r²SCAN+rVV10 run on SOCl2 adsorbed on Ru(0001), with a full layer of H in fcc hollows, coverage 0.99 per nm², intact finished: closest-contact distance between adsorbate S and surface Ru atoms not bonded to each other = 3.42 Å, largest change in d(S–Cl) from the free to the adsorbed molecule = 0.012 Å, largest change in d(S–O) from the free to the adsorbed molecule = 0.000 Å